DFT results

r2SCAN + T-matrix and Boltzmann transport predicts that the Er<sub>Si</sub> defect in 4H-SiC in P6<sub>3</sub>mc (4H, Si(k) site, q = -1, defect concentration 1×10²⁰ cm⁻³, free-carrier scattering neglected, directionally averaged) (remark: this method missed its lab check on dopants that give free carriers) has a LTC at room temperature with the defect modelled solely by its mass difference ΔM of 147 W/(m·K).

ωB97X-D3(BJ) predicts that gaseous InMe(SiH3)⁺ (singlet, cation of: methyl(silyl)indium) has a distance between In and C of 2.093 Å, a distance between In and Si of 2.534 Å and a θ_C-In-Si of 180 deg.

DD-r2SCAN predicts that the Te<sub>O</sub> defect in baddeleyite (ZrO<sub>2</sub>) (at the O site with 4 Zr neighbors (average distance 2.21 Å), spin moment 1 μB in the +5 charge state and 0 μB in the +4 charge state, with the +4 charge state in a metastable structure) (remark: it has rearranged away from the named sites; one charge is never the lowest (negative U); an unsure charge correction; such values missed their lab check) has an emission FWHM at 0 K for electron capture in charge state +5 of 0.47 eV.

LDA gives polar o-Hf<sub>0.5</sub>Zr<sub>0.5</sub>O<sub>2</sub> with 6.25% of the cations replaced by Gd and 1.56% of the O sites left vacant as compensation (-2% biaxially strained (111) film, disorder represented by a single Hf<sub>15</sub>Zr<sub>15</sub>Gd<sub>2</sub>O<sub>63</sub> SQS, concerted polarization flip, polar and spacer layers exchanging roles) (remark: the same calculation in r2SCAN+rVV10 missed its lab check; real films switch at far lower fields) an intrinsic E<sub>c</sub> from the steepest slope of the path (forward) of 7.4 MV/cm and an intrinsic switching field from the maximum slope of the energy path, backward of 5.7 MV/cm.

PBEsol ΔSCF on r2SCAN geometries gives the (Va<sub>F</sub> + Va<sub>Ca</sub>) complex in cubic CaF<sub>2</sub> (charge -1, atom: Ca with 8 F at 2.25 to 2.42 Å, 3.8 Å from the defect) (remark: such values missed their lab check, which had only other elements) a Ca 2p XPS chemical shift relative to the defect-free host of -0.69 eV.

transition-state theory on ωB97M-V//r2SCAN+rVV10 gives the reaction NH3(g) → NH2* + H* (dissociative adsorption; NH2 goes to the Ga atom and H to the N atom) at two bonded surface atoms (bare Ga and bare N) on clean GaN(10-10) surface (lateral cell area of 1.32 nm²) (remark: r2SCAN+rVV10 missed its lab check on barriers) a log10 of the rate constant in s⁻¹ from the adsorbed state at 700 °C of 9.0, a log10 of the rate constant in s⁻¹ from the adsorbed state at 900 °C of 9.7 and a log10 of the rate constant in s⁻¹ from the adsorbed state at 1100 °C of 10.3.

r2SCAN ΔSCF on r2SCAN+rVV10 geometries gives a C atom (bonded to 2 H and 2 C; one of 2 alike) of intact adsorbed trimethyl(pyrrolidino)silane on bare (0001)-oriented ruthenium surface (at a coverage of 0.99/nm²) (remark: not checked against measurements; the hole is probably overscreened in this small cell) a core-level C 1s binding-energy shift (relative to C bonded to 2 H and 2 C in gaseous SiMe3(NC4H8), after adding the adsorbate-free surface's work function) of -0.01 eV and a final-state (screening) part of the C 1s shift (relative to C bonded to 2 H and 2 C in gaseous SiMe3(NC4H8), after adding the adsorbate-free surface's work function) of -1.86 eV.

HSE06 on r2SCAN geometries predicts that a Ga atom (bonded to 4 O; 3.77 Å from the defect) at an O vacancy holding one H (charge -1; as H on metal; the missing O was bonded to 1 In, 1 Ga and 2 Zn; nearest metals Zn at 1.9 Å, Zn at 2.1 Å, In at 2.7 Å, Ga at 2.7 Å and Zn at 3.1 Å) in am-InGaZnO<sub>4</sub> (remark: such values missed their lab check; a learned potential made the glass; metals trap two of the electrons, and in HSE06 such forms are almost never as stable as charge +1) has a ⁷¹Ga NMR quadrupolar coupling parameter C_Q of 28.5 MHz.